Simulation summary

[DFT-PBE] ε-Au3In, (100) face, film thickness 4.7 Å (remark: doubtful: it includes the strain energy of another functional's geometry): specific surface energy = 0.4 J m⁻²
[DFT-PBEsol] ordered CaCl1.5Br0.5 [P-6m2], (11-20) face, film thickness 4.7 Å: average nearest-neighbor distance = 2.654 angstrom, extent of the slab's atomic coordinates along the surface normal = 4.175 angstrom, minimum interatomic distance = 2.584 angstrom
[DFT-r2SCAN] Ga3AsSb2 [Cmc21]: calculated E_gap = 0.3 eV
[WC] ordered Sn0.5Si0.5O2 [C2221], neutral Si vacancy, 24-atom simulation cell, with respect to the elemental phases (remark: doubtful: it includes the strain energy of another functional's geometry): formation energy E_f = 13.2 eV